Calculated properties

1. the reaction TaNF4* → TaNF3* + F* on N-terminated ε-TaN(10-11): optB88-vdW//rev-vdW-DF2 (remark: this method puts whole depositions too far uphill) ΔE of reaction with adsorbates at infinite separation -1.05 eV
2. clean (111) surface of copper, reaction [I]* + Ru(EtCp)2 → EtCp* + [I]Ru(EtCp) (Ru(EtCp)2 = bis(ethylcyclopentadienyl)ruthenium) at a full inhibitor layer of iodoethane (bound by EtI → C2H5* + I*; 2.7 per nm²), 1.48 nm² supercell: optB88-vdW//r2SCAN+rVV10 (remark: not checked against measurements) reaction energy to the fully separated products, referenced to the separated reactants 2.96 eV
3. Al–Cl scission step Al(C5H7O2)Cl* → Al(C5H7O2)* + Cl* (C5H7O2 = acetylacetonate) on Al/Rh-terminated RhAl(110), acac: acetylacetonate: optB88-vdW//rev-vdW-DF2 (remark: this method puts whole depositions too far uphill) ΔE of reaction with adsorbates at infinite separation 0.22 eV
4. SiO2 (amorphous, Si-CH3 coverage 4.1 nm⁻²), etch step (*O)3Si(CH3) + HCl(g) → (*O)2SiCl(CH3) + *OH (HCl breaking the Si-O back bond), Si site with initial Si-O bond lengths of 1.61, 1.64 and 1.66 Å and Si-C of 1.84 Å, cleavage of the 1.66 Å bond, 1.45 nm² surface cell: HSE06-D3(BJ)//r2SCAN+rVV10 (remark: not checked against measurements; may include the release of crowding strain; one patch of a glass that a learned potential made; one site of one small amorphous model) ΔE_rxn from isolated reactants to product -1.05 eV
5. *CH2NH2 → *CH2 + *NH2 on the Si-terminated (110) facet of Mo3Si: rev-vdW-DF2 (remark: not checked against measurements) ΔE of reaction with adsorbates at infinite separation -0.23 eV
6. amorphous Si28B6P4O75 (BPSG, 3 B : 2 P : 14 Si), reaction B-O + HF → B-F + H-O of one molecule with one B-O bond, one typical site, d(B–O) = 1.36 Å, ∠B–O–Si = 124°, attacked B coordination 3 O, leaving O coordination 1 B + 1 Si: r2SCAN on r2SCAN+rVV10 geometries (remark: the same calculation in r2SCAN+rVV10 missed its lab check on reaction energies; the glass is a bond-switching model; the attacked bond doesn't fully break) net reaction energy E_rxn (reference: molecule in vacuum and empty glass matrix, negative values favorable) -0.15 eV
7. reaction NH* → H* + N* on Si-terminated TiSi(210) (axes b < c < a): r2SCAN+rVV10//rev-vdW-DF2 (remark: not checked against measurements) ΔE of reaction with adsorbates at infinite separation 0.36 eV
8. Al/Sc-terminated Al3Sc(111): Al(Me-amd)(CH3)2* -> Al(CH3)2* + Me-amd*, Me-amd: N,N'-dimethylacetamidinate: rev-vdW-DF2 (remark: this method puts whole depositions too far uphill) ΔE of reaction with adsorbates at infinite separation -0.27 eV
9. scission of surface-bound CH3N(CH)CHCHNCH3 into surface-bound CH3NCHCH and CH3NCH on the Co/Si termination of CoSi(100): r2SCAN+rVV10//rev-vdW-DF2 (remark: not checked against measurements; the slab's lower magnetic state isn't used) ΔE of reaction with adsorbates at infinite separation -0.30 eV
10. NH2/NH3-terminated AlN(0001), with NH2 on 3/4 and NH3 on 1/4 of the topmost Al atoms, reaction N-H* + Mo(NMe2)4 → N-Mo(NMe2)3* + HNMe2 (Mo(NMe2)4 = tetrakis(dimethylamido)molybdenum), 1.00 nm² supercell: r2SCAN+rVV10 (remark: not checked against measurements; the polar slab has an unscreened field) ΔE_rxn (separated reactants → separated products, surface annealed) -0.44 eV
11. ring opening of adsorbed cyclo[C(C)CCHCHCHCH] to CCHCHCHCHCC* on Ru(10-15): optB88-vdW//rev-vdW-DF2 (remark: not checked against measurements) ΔE of reaction with adsorbates at infinite separation 0.26 eV
12. Cu2O(100) surface bearing 5.6 bridging OH groups per nm², representing the native oxide of copper, reaction [C2H3O2]* + Ru(EtCp)2 → EtCp* + [C2H3O2]Ru(EtCp)* (Ru(EtCp)2 = bis(ethylcyclopentadienyl)ruthenium) at a full inhibitor layer of acetic acid (bound by AcOH + OH* → C2H3O2* + H2O; 5.6 per nm²), less one molecule per cell,, 1.43 nm² supercell: rev-vdW-DF2//r2SCAN+rVV10 (remark: not checked against measurements) reaction energy with the products still adsorbed, referenced to the separated reactants 2.45 eV
13. Mo(NH3)Cl* → Mo(NH2)Cl* + H* on the Mo/N-terminated β-Mo2N(001) surface: optB88-vdW//rev-vdW-DF2 (remark: this method puts whole depositions too far uphill; the program warned about an electronic state) ΔE of reaction with adsorbates at infinite separation -1.05 eV
14. elementary step CHCHCCH* + * → CHCCHC* + H* on Ir(211): rev-vdW-DF2 (remark: not checked against measurements) ΔE of reaction with adsorbates at infinite separation -0.02 eV
15. amorphous Al2O3 with 7.2 OH per 100 Å² of surface, reaction O-H* + Ru(tmm)(CO)3 → O-Ru(CO)3(tmm·H)* (Ru(tmm)(CO)3 = tricarbonyl(trimethylenemethane)ruthenium) at a full inhibitor layer of bis(dimethylamino)dimethylsilane (bound by SiMe2(NMe2)2 + H* → SiC4H12N* + C2H7N; 1.8 per nm²), 1.11 nm² supercell: r2SCAN+rVV10 (remark: not checked against measurements; one patch of a glass that a learned potential made; the slab has a lower form) reaction energy with the products still adsorbed, referenced to the separated reactants 0.59 eV
16. the reaction Ti(C2H5)CpCl2* + H* → TiCpCl2* + C2H6* on Al-terminated γ-TiAl(110): optB88-vdW//rev-vdW-DF2 (remark: this method puts whole depositions too far uphill) ΔE of reaction with adsorbates at infinite separation -0.77 eV
17. dissociation step SiBr2N(CH3)2(a) → N(CH3)2(a) + SiBr2(a) on the Si-terminated (10-11) slab of hexagonal MoSi2: RPBE//rev-vdW-DF2 (remark: not checked against measurements) ΔE of reaction with adsorbates at infinite separation -0.38 eV
18. amorphous Hf2Si2O5N2 network, reaction Hf-O + H2O → Hf-OH + H-O of one molecule with one Hf-O bond, at one 1.89 Å bond picked as typical, with the attacked Hf bonded to 3 O and 2 N, and the leaving O to 1 Si and 1 Hf at an angle of 157° to the bond: rev-vdW-DF2 on r2SCAN+rVV10 geometries (remark: the same calculation in r2SCAN+rVV10 missed its lab check on reaction energies; a learned potential made the glass; the search is unsure in glasses with a metal; the attacked bond doesn't fully break) net reaction energy E_rxn (reference: molecule in vacuum and empty glass matrix, negative values favorable) 0.51 eV
19. elementary step CH3O* + * → HCHO* + H* on Mo(111): optB88-vdW//rev-vdW-DF2 (remark: not checked against measurements) ΔE of reaction with adsorbates at infinite separation -0.09 eV
20. WO(C2H4)Cl3* → WOCl3* + C2H4* on W(110): RPBE//rev-vdW-DF2 (remark: this method puts whole depositions too far uphill; a bond is so stretched that an adsorbate may be little more than its pieces) ΔE of reaction with adsorbates at infinite separation -1.39 eV
21. surface reaction PO(ads) → O(ads) + P(ads) on Al/Co-terminated CoAl(110): rev-vdW-DF2 (remark: not checked against measurements) ΔE of reaction with adsorbates at infinite separation -0.53 eV
22. amorphous SiOCN network in which 11% of the atoms are hydrogen (simulation cell Si40O40N18C10H14), reaction Si-C + HF → Si-F + H-C of one molecule with one Si-C bond, at one 1.98 Å bond picked for a low transition state, with the attacked Si bonded to 2 O, 1 N and 1 C, and the leaving C to 2 H and 2 Si at angles of 97°, 109° and 140° to the bond: r2SCAN on r2SCAN+rVV10 geometries (remark: the same calculation in r2SCAN+rVV10 missed its lab check on reaction energies; the glass is a bond-switching model) net reaction energy E_rxn (reference: molecule in vacuum and empty glass matrix, negative values favorable) -3.35 eV
23. (CH3)2NNH2* → N(CH3)2* + NH2* on Rh(111): r2SCAN+rVV10//rev-vdW-DF2 (remark: not checked against measurements; the slab's lower magnetic state isn't used) ΔE of reaction with adsorbates at infinite separation -1.17 eV
24. Si(100)-2×1:H, with a single H on every dimer atom, reaction Si-H* + Mo(MeCp)(CO)2(NO) → Si-Mo(CO)2(NO)* + MeCpH (Mo(MeCp)(CO)2(NO) = dicarbonyl(methylcyclopentadienyl)(nitrosyl)molybdenum), 1.18 nm² supercell: ωB97M-V//r2SCAN+rVV10 (remark: not checked against measurements) reaction energy with the products still adsorbed, referenced to the separated reactants 0.81 eV, reaction energy to the fully separated products, referenced to the separated reactants 1.82 eV, reaction energy for desorption of the gaseous product 1.01 eV
25. amorphous HfO2 with 6.7 OH per nm², reaction OH* + PhPO3H2 → C6H6O3P* + H2O (with further changes of bonds; PhPO3H2 = phenylphosphonic acid), 1.19 nm² cell: optB88-vdW//r2SCAN+rVV10 (remark: not checked against measurements; one patch of a glass that a learned potential made; other bonds change too) reaction energy to the fully separated products, referenced to the separated reactants -2.18 eV
26. reaction SiN(C(CH3)(NCH3))(CH3)* → Me-amd* + Si* on Ni-terminated δ-Ni2Si(100) (axes b < a < c), Me-amd: N,N'-dimethylacetamidinate: optB88-vdW//rev-vdW-DF2 (remark: not checked against measurements; the surface itself rearranges) ΔE of reaction with adsorbates at infinite separation 0.20 eV
27. the reaction Al(Me-amd)(CH3)* → Al(CH3)* + Me-amd* on Al/Ni-terminated NiAl(110), Me-amd: N,N'-dimethylacetamidinate: optB88-vdW//rev-vdW-DF2 (remark: this method puts whole depositions too far uphill) ΔE of reaction with adsorbates at infinite separation 0.41 eV
28. amorphous Ta2O5 with 4.7 OH per 100 Å² of surface, reaction RuCp2 → Ru(C5H5)* + C5H5* (RuCp2 = bis(cyclopentadienyl)ruthenium), 1.27 nm² supercell: r2SCAN+rVV10 (remark: not checked against measurements; one patch of a glass that a learned potential made; the slab has a lower form) reaction energy with the products still adsorbed, referenced to the separated reactants 0.93 eV
29. reaction SiClCH3* → CH3* + SiCl* on Si-terminated MnP-type RhSi(011) (axes b < a < c): RPBE//rev-vdW-DF2 (remark: not checked against measurements) ΔE of reaction with adsorbates at infinite separation -0.14 eV
30. the reaction COOH* → CO2* + H* on Ni/Si-terminated NiSi(111): r2SCAN+rVV10//rev-vdW-DF2 (remark: not checked against measurements) ΔE of reaction with adsorbates at infinite separation -0.59 eV
31. clean GaN(0001) with N adatoms, reaction 2 N (adatoms) → N2(g) (desorption of a group V dimer) at two adatoms in neighbouring hollows (bare N and bare N), not counting the cost of moving one adatom there from the 2×2 pattern, 1.05 nm² cell: HSE06-D3(BJ)//r2SCAN+rVV10 (remark: not checked against measurements) reaction energy with products at infinite separation 0.13 eV
32. reaction Hacac* → acac* + H* on Ru/Si-terminated CsCl-type RuSi(110), Hacac: acetylacetone (enol), acac: acetylacetonate: RPBE//rev-vdW-DF2 (remark: not checked against measurements) ΔE of reaction with adsorbates at infinite separation -0.11 eV